Simulation summary

rev-vdW-DF2 run on CO on NiSi(111), Ni/Si-terminated, precovered with CO at 8.6 nm⁻², cell cross-section 1.16 nm^2 (remark: this method missed its lab check on clean surfaces; the layer rearranges into a higher form than its reference, and a lower one may exist) finished: adsorbate binding energy (negative = attractive) = -0.47 eV, adsorption energy difference from the bare surface (positive if weaker) = 0.55 eV
r²SCAN + T-matrix and Boltzmann transport run on alpha-aluminum oxide (R-3c, no. 167), Al-site Cr (Cr_Al), orientation-averaged, defect charge -1, spin moment 4 μB, neglecting scattering by free electrons and holes (remark: this method missed its lab check on dopants that give free carriers; the defect's scattering is probably a little low; leaves out scattering by the defect's spin or reorientation) finished: defect concentration nd that lowers κL by 10% at room temperature = 2.5e+19 cm⁻³, defect concentration nd that lowers κL by 50% at room temperature = 3.6e+20 cm⁻³
rev-vdW-DF2 run on CF3C(O)2CHC(CF3)O* on Ir(100) finished: q_Bader(ads) = -1.55 e, work function change upon adsorption at one adsorbate per 1.86 nm² = 0.28 eV, highest harmonic vibrational frequency of the adsorbate = 2998 cm⁻¹
HSE06 ΔSCF on r²SCAN+rVV10 geometries run on hydroxylated monoclinic ZrO2 (-111) facet with 4.5 μ-OH groups per nm², C atom (in C12H33HfN4; bonded to 3 H and N; one of 4 alike) of reacted Hf(NEtMe)4 (turned into C12H33HfN4 (with H from the slab, on O and Zr)), θ = 0.75 nm⁻² (remark: not checked against measurements; other products may be lower) finished: core-level C 1s binding-energy shift relative to C bonded to 3 H and N in gaseous Hf(NEtMe)4, a mean over 4 such atoms = -0.57 eV
rev-vdW-DF2 run on bare CoSi2(111), ending in a Si-Co-Si trilayer, ordered monolayer of the thiol C4H10S (R-SH → RS* + ½ H2, R = butyl), coverage 3.28 molecules nm⁻², 2 per surface cell finished: number of gauche defects in the tails = 0 per cell, mean number of adsorbate–substrate bonds = 2 per molecule, mean molecule–substrate sulfur–silicon bond distance = 2.21 angstrom, mean molecule–substrate sulfur–cobalt bond distance = 2.33 angstrom
r²SCAN molecular dynamics run on As2GaIn, As recoil, CuAu-ordered zinc blende structure, bonded to 2 Ga and 2 In, 144-atom cell at 0 K, kicked along [1 -0.15 -0.7], 42° from pointing at a bonded neighbour, on a line that passes 1.1 Å from the As atom 4.2 Å ahead, one trajectory after a recoil of 15.7 eV finished: recoil atom kinetic energy after 676.29 fs = 0.14 eV, recoil atom kinetic energy after 1013.79 fs = 0.22 eV
harmonic transition-state theory on optB88-vdW//rev-vdW-DF2 run on Rh(CH2CHCH2)(CO)2* → Rh(CH2CHCH)(CO)2* + H* (MnP-type RhSi(011), b < a < c, Si-terminated, precovered with 12.6 Si nm⁻²), cell cross-section 1.58 nm^2 (remark: the same calculation in rev-vdW-DF2 missed its lab check on clean surfaces' barriers; an adsorbed state may be short-lived; the surface itself rearranges; the search may have missed a lower arrangement of the layer; may be too fast, as any rise to the separated fragments isn't counted) finished: log₁₀ of the forward rate constant kf (s⁻¹) at 200 °C = 1.6, log₁₀ of the forward rate constant kf (s⁻¹) at 300 °C = 3.6, log₁₀ of the forward rate constant kf (s⁻¹) at 400 °C = 5.0
rev-vdW-DF2 run on bare θ-TaN(0001), ending in Ta, ordered monolayer of the carboxylic acid C13H26O2 (R-COOH → RCOO* + ½ H2, R = dodecyl) (remark: this kind of calculation missed its lab check; at one density or more, a carboxylate has bent over, and binds through its carbon too) finished: most stable coverage by energy per molecule (among 3.84, 4.48 and 5.38) = 3.84 molecules/nm²
rev-vdW-DF2 run on reaction Rh(acac)(cod)* + H* → Rh(cod)* + Hacac* on Rh(211), Hacac: acetylacetone (enol), acac: acetylacetonate, cod: 1,5-cyclooctadiene (remark: this method puts whole depositions too far uphill) finished: ΔE of reaction with adsorbates at infinite separation = -0.51 eV
r2SCAN meta-GGA run on AlN (aluminum nitride) (P6_3mc, no. 186), (10-10) cleavage through a layer of substitutional C on Al sites, wurtzite phase, C areal density 1.62 nm⁻² (1 per 4 in-plane primitive cells), neutral supercell, cleavage plane between atomic layers separated by 1.79 Å, mixed Al/N termination on each side, C on the relaxed cleavage surface finished: q_Bader(C) = 1.45 e, nearest C–N separation = 1.317 angstrom, C height above the topmost host atom = -0.79 angstrom, C magnetic moment = 0.03 μ_B
optB88-vdW//rev-vdW-DF2 run on SiCl2F2/Ti5Si3(0001) with mixed Si/Ti termination (remark: the same calculation in rev-vdW-DF2 missed its lab check; the program warned about an electronic state) finished: adsorbate binding energy (negative = attractive) = -2.19 eV, formation energy referenced to gas-phase HF, SiH4, HCl and H2 = -6.47 eV
rev-vdW-DF2 on r²SCAN+rVV10 geometries run on Nb2O5 glass, one H2O molecule, most favorable site in one cell, center to nearest glass atom 1.66 Å before insertion, shortest contact after insertion 1.54 Å for H–O (remark: not checked against measurements; a learned potential made the glass; bonds of the glass change; for the intact gas, which may also react with the glass; counted from a lower form of the glass) finished: incorporation energy relative to the isolated gas species (negative if bound) = -0.90 eV
r²SCAN+rVV10//rev-vdW-DF2 run on SiH3N(CH3)2 on Si-terminated TaSi2(10-12) with 7.9 Br atoms per nm² preadsorbed, cell cross-section 1.53 nm^2 (remark: the same calculation in rev-vdW-DF2 missed its lab check on clean surfaces; the surface itself rearranges; an adsorbed state may be short-lived; it may split as it lands; the layer has a lower arrangement that the search missed; may include a further rebuilding of the surface; it binds differently on the clean surface) finished: adsorption energy difference from the bare surface (positive if weaker) = 1.41 eV
PBE0-D3(BJ)/SMD//B3LYP-D4 run on aq. H2O2 oxidation of InCl2(H2O)-PH2 (In-P bond, InP cluster model), 3 additional explicit water molecules, 1 M etchant, stepwise oxidation (remark: this method missed its lab check; includes the metal's uptake of water; the metal may hold too few waters) finished: free energy of the In–O bond-forming/H-transfer transition state TS2 at 25 °C relative to the reactants at infinite separation = 72.6 kJ mol⁻¹
r2SCAN meta-GGA run on In-Ga-Zn oxide (amorphous, 1:4:1 metal atomic ratio), O atom (neighbours Ga at 1.79 Å (which has 4 O), Ga at 1.84 Å (4 O), Ga at 1.93 Å (5 O); 2.23 Å from the defect) at an O vacancy (charge +2; the missing O was bonded to 3 Ga; nearest metals Ga at 2.4 Å, Ga at 2.7 Å, Ga at 2.9 Å, Ga at 3.3 Å and Ga at 3.5 Å) (remark: not checked against measurements; a learned potential made the glass; without the cell's charged background, about 0.2 eV higher per unit of positive charge; with the core hole its sign may differ) finished: initial-state O 1s core-level binding energy shift relative to the O average in the defect-free film = 0.78 eV, O 1s BE shift (initial state only, same atom, defective minus pristine) = 0.69 eV
harmonic transition-state theory on RPBE//rev-vdW-DF2 run on SiH3CH3(a) → SiH2CH3(a) + H(a) on Si-terminated Mo3Si(110) predosed to a coverage of 17.0 O atoms/nm², cell cross-section 1.35 nm^2 (remark: the surface itself rearranges; the layer rearranges into a lower form than its reference; it may split as it lands; the layer has a lower arrangement that the search missed; counts from the reactant's rearranged layer; the top may be too high, as its layer is in a higher form than the reactant's; the search may have missed a lower arrangement of the layer; may include a further rebuilding of the surface) finished: log₁₀ of the forward rate constant kf (s⁻¹) at 200 °C = -3.5, log₁₀ of the forward rate constant kf (s⁻¹) at 300 °C = -0.7, log₁₀ of the forward rate constant kf (s⁻¹) at 400 °C = 1.3